First-principles data

| formula | theory | remark | log10 of the bimolecular rate constant in cm³/(molecule·s) at 100 °C (high-pressure limit) | log10 of the bimolecular rate constant in cm³/(molecule·s) at 200 °C (high-pressure limit) | log10 of the bimolecular rate constant in cm³/(molecule·s) at 300 °C (high-pressure limit) | log10 of the bimolecular rate constant in cm³/(molecule·s) at 400 °C (high-pressure limit) |
|---|---|---|---|---|---|---|
| gas-phase reaction ZrCl2F2 + HF → ZrClF3 + HCl | transition-state theory with Eckart tunneling on CCSD(T)//ωB97X-D3(BJ) | the same calculation in ωB97M-V missed its lab check on rates; overstated, as the saddle lies below the reactants; its basis overbinds saddles with such heavy atoms, so the barrier is probably too low | -12.9 | -12.9 | -12.9 | -12.8 |